DFT results

Q: What does optB88-vdW//rev-vdW-DF2 give for the elementary step SiH2SiH2_ad → 2 SiH2_ad on Si-terminated Mo5Si3(110) (remark: the same calculation in rev-vdW-DF2 missed its lab check; the saddle has no imaginary mode on a rigid slab)?
A: The activation energy from the adsorbed reactant is 0.37 eV.

Q: What does rev-vdW-DF2 give for the formation of MoO2Br2* and H* from MoO(OH)Br2* on the Mo/N-terminated β-Mo2N(001) slab?
A: The O–H distance in the transition state, breaking bond is 1.31 Å, the imaginary frequency of the transition state (magnitude, rigid slab) is 1422 cm^-1, the q_Bader(ads) at the TS is -1.14 e and the change in forward activation energy on including zero-point energy is -0.14 eV.

Q: What does r2SCAN give for Al on Zn's site next to N on O's site in InGaZnO4 [P2/m] (Ga and Zn ordered in rows, charge 0, on the O site with 2 Ga at 1.89 to 1.90 Å and 2 Zn at 1.99 to 2.34 Å)?
A: The mean Bader charge on 3 O atoms at 2.1 Å from the defect centre is -1.44 e, the mean Bader charge on 2 Ga atoms at 2.4 Å from the defect centre is 1.81 e, the Bader partial charge q on one zinc atom lying 2.4 Å from the defect center is 1.25 e, the Bader partial charge q on one oxygen atom lying 2.9 Å from the defect center is -1.38 e, the mean Bader charge on 2 O atoms at 3.4 Å from the defect centre is -1.30 e and the mean Bader charge on 2 O atoms at 3.5 Å from the defect centre is -1.30 e.

Q: What does r2SCAN+rVV10 give for the reaction Si3H8(g) → SiH(SiH3)2* + H* (dissociative adsorption) at the two atoms of one dimer (bare Si and bare Si) on otherwise passivated Si(001)-(2×1):Cl surface (cell area 2.36 nm²) (remark: its k-points omit Γ, so the gap may be too wide)?
A: The E_HOMO (slab, vs. vacuum, before reaction) is -6.06 eV and the slab ε_LUMO referenced to the vacuum level (before reaction) is -4.90 eV.

Task: estimate the r2SCAN ΔSCF result for the nearest metal to an H on metal at interstitial H (charge -1) in amorphous In-Zn oxide (In:Zn = 2:1) (remark: not checked against measurements; a learned potential made the glass; most sites probably have a lower form).
Answer: Zn 2p XPS BE shift variability between sites where the probed atom is Zn (1 SD, n = 4) 0.20 eV

Task: estimate the CCSD(T)//ωB97X-D3(BJ) result for gaseous MoMe(CO) (name: carbonyl(methyl)molybdenum) (remark: not checked against measurements).
Answer: first vertical ionization energy 7.76 eV, adiabatic ionization potential 6.90 eV and electron affinity at the fixed neutral geometry 0.72 eV

Task: estimate the r2SCAN result for Co at the coincidence interface of Ru(0001) with Al-terminated α-Al2O3(0001) (most stable site, solute coverage 1 atom per 0.76 nm², 3:1 coincidence cell, 30° rotation, Al2O3 strained -1.6% and -1.6%) (remark: an idealized interface, with no sites tried inside the Al2O3).
Answer: nearest O neighbor distance of the Co solute 2.41 Å, nearest Al neighbor distance of the Co solute 2.52 Å, nearest Ru neighbor distance of the Co solute 2.53 Å, magnetic moment of the Co solute (Hirshfeld) 1.73 μB and V_Vor(Co solute) 13.1 Å^3

Task: estimate the r2SCAN result for S on N's site in β-Si3N4 [P63/m] (on the N site with 3 Si neighbours at a mean 1.74 Å, net spin 0 μB at charge -1 and 1 μB at charge -2, in a metastable form at charge -1) (remark: it has rearranged away from the named sites; one charge is never the lowest (negative U); such values missed their lab check).
Answer: emission FWHM at 0 K for hole capture in charge state -2 0.47 eV